Compound, Space group, Method, Remark, Electron effective mass m* [mₑ]
Cs2Li4AsSb, Pmm2, r2SCAN, -, 0.27
K2HfWO6, Fm-3m, MS-B86bl, doubtful, 0.48
orthorhombic InAl3AsSb3, Amm2, PBEsol, -, 0.06
trigonal CsK2Br3, P-3m1, rSCAN, -, 0.38
tetragonal In4Ga3AlSb8, P-4m2, AK13, -, 0.04
HgPbCl6, R-3, AM05, -, 0.41
trigonal Li3Ag2AuAt6, P31m, PBEsol, -, 0.10
tetragonal CsRbGa2O4, I-4, PBEsol, -, 0.35
monoclinic Cu2Al2S3Te, C2, LDA+SOC, -, 0.20
orthorhombic Hf2N2Se, Immm, r2SCAN+D3(BJ), doubtful, 0.45
Na2AgAsO4, I-4, PBEsol, -, 0.39
monoclinic Ba2ZnO2I2, C2/m, PBEsol, -, 0.34
SrMg2H6, P-31m, HSE06, -, 0.50
monoclinic MgWO4, C2/c, TASK, -, 2.47
tetragonal Pb4GeTe5, I4/mmm, optB88-vdW, -, 0.16
NaIBr2, R-3m, r2SCAN, -, 0.44